rev-vdW-DF2 gives the (101) surface of tetragonal LaCr₂P₂ (I4/mmm, no. 139) (7.1 Å film) (remark: doubtful: it includes the strain energy of another functional's geometry) a surface energy of 1.72 J/m2. SevenNet-0 (machine-learned potential) predicts that Y3NiPtAg3 (P-62c) has a shear modulus (Hill average) of 19.36 GPa, a Young's modulus (Hill average) of 53.78 GPa, a highest zone-centre vibration of the computed cell of 175.8 cm⁻¹, an energy of mixing from Y3Pt2Ag3 and Y3Ni2Ag3 in the P-62m structure of 4.927 meV/atom, a Poisson's ratio (Hill average) of 0.389 and a longitudinal speed of sound in a polycrystal of 3.625 km/s. LAK gives Sc4Pd4SnPb (P4/m) (remark: doubtful: it includes the strain energy of another functional's geometry) an energy of mixing from Sc2Pd2Sn and Sc2Pd2Pb in the P4/mbm structure of -0.701 meV/atom. LDA predicts that cubic MgSc₃S (Pm3̄m, no. 221) has a formation energy of -0.80 eV/atom. r2SCAN gives the (110) surface of TiRuIrAl (F-43m) (6.4 Å film) a mean distance to the nearest neighbour of 2.552 Å, a distance between the film's outermost nuclei of 4.550 Å and a shortest distance between two atoms of 2.499 Å. SevenNet-l3i5 (machine-learned potential) predicts that neutral Nb on the Te site (Nb_Te) (site 2 of 3) in orthorhombic Nb₄GaTe₆Se₂ (Imm2, no. 44) (26-atom cell, from the pure elements) has a formation energy of 2.66 eV. r2SCAN gives TiNi3 (I4/mmm) a lattice constant a of 3.563 Å, a lattice constant c of 7.233 Å, a density of 8.101 g/cm³, a mean distance to the nearest neighbour of 2.519 Å and a shortest distance between two atoms of 2.519 Å. SOGGA predicts that a Pd-for-In substitution (Pd_In) in indium monoantimonide (InSb) (1 in 16) (remark: doubtful) has a net spin moment of the cell of 0.006 μB and a largest spin moment on one atom of 0.000 μB. HSE06 predicts that the (112̄0) surface of rhombohedral In₂Ga₂STe₃ (R3m, no. 160) (6.2 Å film) has an ionization potential of 4.91 eV. r²SCAN+SOC gives Zr3Sn (Pm-3m) (remark: doubtful: it includes the strain energy of another functional's geometry) a formation energy of -0.41 eV/atom. HSEsol predicts that Sn substituting for Bi in CaCuBi (P4/nmm) (1 in 8) has a density of states within about 0.4 eV of the Fermi level of 0.119 states/eV per atom. HSE06 gives the (010) surface of SrCaO4 (C2/m) (4.7 Å film) a calculated band gap of 3.74 eV. r2SCAN predicts that Sc2NiAl (Pmm2) has a density of states within about 0.4 eV of the Fermi level of 0.561 states/eV per atom. HSE06 predicts that a slab model of the (010) surface of CrIrNi (about 8 Å thick (on the ordered crystal's own axes), with V for the outermost Cr) has a density of states within about 0.2 eV of the Fermi level of 0.559 states/eV per atom. r2SCAN predicts that a Bi-for-Se substitution (Bi_Se) in tetragonal Al₂Se₂Te (I4₁md, no. 109) (1 in 16) has a lattice constant a of 7.339 Å, a lattice constant c of 10.93 Å, a mean distance from the doped site to its 3 nearest neighbours of 2.786 Å and a change in volume per atom of 1.620 %. r2SCAN predicts that the (100) surface of tetragonal YRh₂As₂ (P4/nmm, no. 129) (8.3 Å film) has a surface energy of 1.03 J/m2. r²SCAN+D3(BJ) predicts that Sc2BiSbSe6 (Cm) has an electron effective mass of 0.64 m_e. r2SCAN gives tetragonal ScZr₂Zn₅ (I4/mmm, no. 139) a formation energy of -0.32 eV/atom. r2SCAN predicts that the (100) surface of monoclinic Fe₄Pt₂Pd₃ (C2/m, no. 12) (8.0 Å film) has a surface energy of 2.06 J/m2. r2SCAN gives trigonal trigermanium tetranitride (Ge₃N₄) (P31c, no. 159) a lattice constant a of 8.214 Å and a lattice constant c of 5.940 Å. As measured, it has a = 8.196, c = 5.93 Å (α). PBEsol predicts that a Hg-for-Cd substitution (Hg_Cd) in cubic Rb₂CaCdF₆ (Fm3̄m, no. 225) (1 in 4) has a calculated widest gap near the Fermi level of 3.693 eV and a calculated gap between filled and empty levels of 3.693 eV. HSE06 predicts that tetragonal CaCo₄P₂ (P4₂/mnm, no. 136) (remark: doubtful: a missing or small moment may come from starting with too little spin, or none) has a density of states within about 0.4 eV of the Fermi level of 0.441 states/eV per atom. r2SCAN gives rhombohedral CuSiAsS (R3m, no. 160) an electron effective mass of 0.25 m_e. LDA gives a neutral Tl self-interstitial (Tlᵢ) in trigonal AgTlSnF₆ (P312, no. 149) (27-atom cell) a net spin moment of the cell of 1 μB and a largest spin moment on one atom of 0.147 μB. HSE06 predicts that the (101̄0) surface of trigonal GaSiO₃ (P3̄1m, no. 162) (8.1 Å film) has a mean distance to the nearest neighbour of 1.727 Å, a distance between the film's outermost nuclei of 7.300 Å and a shortest distance between two atoms of 1.608 Å. PBEsol gives the (0001) surface of rhombohedral Mn₂Fe₄Ni (R3̄m, no. 166) (13.9 Å film) a magnetic moment of 0.66 μB/atom. r²SCAN+SOC gives hexagonal LaRhGa (P6̄2m, no. 189) a density of states within about 0.2 eV of the Fermi level of 0.799 states/eV per atom. r2SCAN gives tetragonal BaAgTeF (P4/nmm, no. 129) a lattice constant a of 4.546 Å and a lattice constant c of 9.706 Å. r2SCAN gives Ca2Pd6Sb (C2/m) a density of states within about 0.2 eV of the Fermi level of 0.457 states/eV per atom. r2SCAN predicts that Zr2VPdN (P4/mmm) (remark: doubtful: the cells may be in different spin or electronic states, so their differences needn't come from the stated change) has a density of states within about 0.4 eV of the Fermi level of 0.819 states/eV per atom. HISS predicts that the (101̄0) surface of trigonal BaMgAu₂Zn₂ (P3̄m1, no. 164) (7.8 Å film) has a calculated band gap of 0.00 eV. PET-OMAD-S (machine-learned potential) gives the (010) surface of orthorhombic BaCu₂P₄ (Fddd, no. 70) (5.0 Å film) a surface energy of 0.67 J/m2.